Within HSE06, the (100) surface of orthorhombic La2GeS5 (Pbam, No. 55) (7.7 Å thick film) is found to have a calculated smallest direct gap of 1.441 eV.